First-principles data

DFT (PBEsol) run on trigonal NaCrS₂ (112̄0) in No. 164, 5.3 Å film finished: largest on-site spin moment = 2.691 μ_B
optB88-vdW run on monoclinic PtPdSe₄ in No. 10, neutral Pd_{Se} center (next to 2 Pd and 1 Pt), 24-atom cell finished: density of states within about 0.4 eV of the Fermi energy = 0.358 states/eV per atom